reaction Pt(CH2CHCH2)2* + O* → Pt(CH2CHCH2)(CH2CHCH)* + OH* on the Pt(111) surface
functional: harmonic transition-state theory on r²SCAN+rVV10//rev-vdW-DF2
remark: the same calculation in rev-vdW-DF2 missed its lab check on barriers
log₁₀(k1/s⁻¹), forward step, per site with θ = 1 for each adsorbed reactant, T = 200 °C: -0.8
log₁₀(k1/s⁻¹), forward step, per site with θ = 1 for each adsorbed reactant, T = 300 °C: 1.8
log₁₀(k1/s⁻¹), forward step, per site with θ = 1 for each adsorbed reactant, T = 400 °C: 3.6
common logarithm of the rate constant of the back reaction in s⁻¹ per site, at 300 °C and unit coverages: 0.8